First-principles data

Within DFT-r2SCAN, Ti2Pd3Ag (No. 99) is found to have an unscreened plasma frequency of 3.84 eV, a Fermi velocity vF (rms) of 5.02 ×10⁵ m/s, a resistivity–mean free path product (ρλ) of 17.4 ×10⁻¹⁶ Ω m², a lowest Drude plasma frequency of 2.95 eV, a Drude plasma energy (maximum over directions) of 4.22 eV and a ρ0λ along the best axis of 14.4 ×10⁻¹⁶ Ω m².

LiBa2GeH (No. 11) was studied in r²SCAN+rVV10, where its NN Li–H separation equals 2.05 angstrom, its NN Ba–H separation equals 2.82 angstrom and its NN Li–Ge separation equals 2.82 angstrom.

Within DFT-r2SCAN, Na2CaNbF8 (No. 119) is found to have a magnetic moment on the niobium atom of 0.56 μB.

Ga3HfCl7 (Cm) was studied in DFT-HSE06, where its calculated smallest valence-to-conduction band separation at the same k-point equals 3.58 eV, its calculated band gap with SOC equals 3.47 eV and its calculated direct gap Eg,dir with spin-orbit coupling included equals 3.57 eV.